r2SCAN+U+rVV10 gives TiV2O7 (R-3) a modulus of rigidity of 35 GPa and a Young's modulus of 73 GPa.